DFT results

intermetallic BaMgAg2Au3 in C2, No. 5 was studied in MACE-MPA-0 (machine-learned potential), where its formation enthalpy equals -0.4 eV/atom.